DFT results

B20 CoSi, +3% uniaxial strain along [111] by PBEsol => atomic volume 11 A^3/atom
Be3ZnSe4 (P-43m), at 4 GPa by LDA => atomic volume 17 A^3/atom
GaAl5PAs5 (P3m1) by LDA => atomic volume 22 A^3/atom
TiMoAu (P4/nmm) by SCAN => atomic volume 16 A^3/atom
MgCuInSn (P3m1) by r²SCAN => atomic volume 22 A^3/atom
Cd6MgSe3Te4 (R3m) by SevenNet-l3i5+D3(BJ) (machine-learned potential) => atomic volume 32 A^3/atom
ordered NiAl0.5Ga0.5 (P4/mmm) by PBEsol => atomic volume 12 A^3/atom
ordered Zr0.25Ti0.75S2 (R-3m), at 3 GPa by HISS => atomic volume 20 A^3/atom
Ba2SrPbTeS3 (Pm) by r²SCAN => atomic volume 33 A^3/atom
CuRhS2 (R-3m) by SevenNet-l3i5 (machine-learned potential) => atomic volume 18 A^3/atom
Mg2Nb2S7 (C2/m) by PBEsol => atomic volume 24 A^3/atom
LiZnInSe3 (P1) by PBEsol => atomic volume 25 A^3/atom